{"formula": "Li2PdTeO6", "sg": "R3", "case": "Sb substituting for Te, 1 in 4", "xc": "WC", "net spin moment of the cell [μB]": 0.974, "largest spin moment on one atom [μB]": 0.068}
{"formula": "(0 1 0) orthorhombic Ag5AuZn6 surface", "sg": "No. 65", "case": "13.1 Å film", "xc": "PET-OMat-S (machine-learned potential)", "surface energy [J/m2]": 0.71}